ordered GaTe0.125Se0.375S0.5, isolated sheet by PBEsol → ΔE_mix vs. isostructural 2D Ga2SeS and 2D Ga2TeS 2.685 meV atom⁻¹